DFT results

* MgSc2Zn (P4mm): PET-OMAD-S (machine-learned potential) minimum optical phonon frequency ω_min at the Γ point (imaginary modes negative) 128.4 cm^-1
* Nb3Ta5Sc (Imm2): PET-OMAD-S (machine-learned potential) Voigt–Reuss–Hill shear modulus 20.05 GPa, Young's modulus (Voigt–Reuss–Hill average) 57.36 GPa, Γ-point frequency of the computational cell's topmost phonon branch 202.6 cm^-1, mixing energy relative to ScNb8 and ScTa8 in the I4/mmm structure -2.821 meV per atom, ν_VRH 0.430, polycrystalline longitudinal sound velocity 3.605 km s⁻¹
* CrY2MgB (P4/mmm): HSE volume per atom 22.7 Å³ per atom
* RuLaGe (P4/nmm), neutral Ru vacancy, relative to the pure elements, supercell of 24 atoms: r2SCAN+SOC defect formation enthalpy ΔH_f 1.40 eV
* OsK2Cs2O4(010) slab (C2/m), 6.4 Å thick film: HSE surface formation energy 0.35 J m-2
* Co3NiSe4S4 (C2/m): rVV10 DOS within ~0.4 eV of E_F 0.689 states/eV per atom, mixing energy relative to Co3NiSe8 and Co3NiS8 in the C2/m structure -0.251 meV per atom
* GaIr2W (P4/mmm): PET-OMAD-S (machine-learned potential) minimum optical phonon frequency ω_min at the Γ point (imaginary modes negative) 98.98 cm^-1
* CdPt5P (P4/mmm), neutral Cd-on-P antisite defect, simulation box of 28 atoms: GGA-PBEsol DOS within ~0.4 eV of E_F 0.609 states/eV per atom
* Ga6PtNi3La (Amm2): GGA-PBEsol DOS within ~0.4 eV of E_F 0.405 states/eV per atom, Γ-point frequency of the computational cell's topmost phonon branch 235.3 cm^-1, mixing energy relative to LaPt4Ga6 and LaNi4Ga6 in the P-6m2 structure -3.114 meV per atom
* Au4Pt5 (I4/mmm): DFT-LDA (remark: doubtful: it includes the strain energy of another functional's geometry) formation enthalpy 0.09 eV/atom
* brookite (TiO2): r²SCAN lattice constant a 5.151 Å, b-axis lattice constant 9.194 Å, c-axis length 5.458 Å, volumetric mass density 4.104 g/cc, mean nearest-neighbour distance 1.889 Å, shortest interatomic distance d_min 1.872 Å; vs experimental value: a = 9.19 Å (oP24, on the paper's own axes), density 4.17 g/cm³ (brookite, theoretical density)
* BaRb2O2 (C2/m), Na-for-Ba substitution, 1/7 substitution: GGA-PBEsol lattice constant a 6.849 Å, b-axis lattice constant 3.971 Å, c-axis length 10.15 Å, mean distance between the dopant and its 6 nearest neighbours 2.848 Å, relative change in volume per atom -1.958 %
* CuGePSe(11-20) slab (R3m), 5.8 Å thick film: r2SCAN+SOC work function 5.42 eV
* FrAuSe (Cmcm), (100) surface, 14.6 Å film: PET-MAD-S 1.6 (machine-learned potential) surface formation energy 0.20 J m-2
* CdPb5S6 (C2/m): r²SCAN theoretical minimum direct band gap 1.207 eV
* BiSnCuAu(11-20) slab (P3m1), 4.4 Å thick film: PET-MAD-S 1.6 (machine-learned potential) surface formation energy 0.57 J m-2
* PdTiZr2Te8, isolated sheet: r2SCAN+D3(BJ) work function 4.77 eV
* beta-BiCsS2(001) slab, 3.6 Å thick film: HSE ionization energy 4.84 eV
* Ni11SbGe4S16 (I-4m2): OFR2 DOS within ~0.4 eV of E_F 0.752 states/eV per atom
* NiCo8 (I4/mmm): PBEsol+DMFT maximum long-time d-shell magnetic moment in the paramagnetic phase 0.719 Bohr magnetons, highest instantaneous on-site magnetic moment of the d electrons 1.604 Bohr magnetons
* InNbHfC (P-3m1), neutral Nb interstitial, relative to the pure elements, supercell of 32 atoms: vdW-DF-cx (remark: doubtful: it includes the strain energy of another functional's geometry) defect formation enthalpy ΔH_f 5.08 eV
* MgPbSe2 (R3m), (11-20) surface, 6.0 Å film: r2SCAN+rVV10 ionization energy 5.23 eV
* IrZr6Te2 (P31m): HSE12s DOS within ~0.4 eV of E_F 0.520 states/eV per atom
* Y3Ca5S8 (R-3m), Hf-for-Ca substitution (site 1 of 3), 1/10 substitution: GGA-PBEsol (remark: doubtful) substitutional energy 2.22 eV